According to DFT-PBEsol, CrLuO4 in #141 has a magnetic moment of 0.2 μ_B/atom.

According to DFT-r2SCAN, ZnAsP in #24 has a lattice parameter a of 4.297 Å, a cell parameter along the b axis of 7.185 Å, a cell parameter along the c axis of 7.749 Å, a mass per unit volume of 4.756 g/cm^3, an average nearest-neighbor distance ⟨dNN⟩ of 2.355 Å and an average distance from Zn to its 4 nearest neighbors of 2.504 Å.

According to DFT-PBEsol, NiPt2Pd2Fe3 in #107 (SL with (m, n) = (1, 1)) has a magnetic moment of 1.4 μ_B/atom.

According to PET-OMat-S (machine-learned potential), CuSrP in #187 has an atomic volume of 21 Å³/atom.

At the PET-OMAD-S (machine-learned potential) level, BiHgAs in #160 shows a formation energy from the elements of 0.1 eV atom⁻¹.

According to DFT-r2SCAN, AuPdVTa5 in #25 (SL with (m, n) = (1, 1)) has a formation energy from the elements of -0.1 eV atom⁻¹.

At the r²SCAN+D3(BJ) level, alpha-silver gallium oxide in #166 (remark: doubtful) shows a mh* (harmonic average over directions) of 0.701 mₑ.

According to DFT-HSE06, NiSiGe in #123 (SL with (m, n) = (2, 2)) has a near-Fermi-level density of states (DOS, window half-width ≈ 0.4 eV) of 0.245 states/eV per atom, an arithmetic mean of the Voigt and Reuss shear moduli of 41.48 GPa, a VRH Young's modulus of 113.0 GPa, a Poisson's ratio (Voigt–Reuss–Hill average) of 0.362, a polycrystalline longitudinal sound velocity of 5.548 km s⁻¹ and a transverse sound velocity vt of the polycrystalline aggregate of 2.578 km s⁻¹.